compound & symmetry & system & method & surface formation energy [J m-2] & experimental value \\
\hline
(001) TiO$_{2}$ surface & Pnma, orthorhombic & 18.1 Å thick film & Buckingham (force field) & 0.7 & TiO2 (rutile, P42/mnm): mean surface energy 2.2 J/m² (anhydrous surface) \\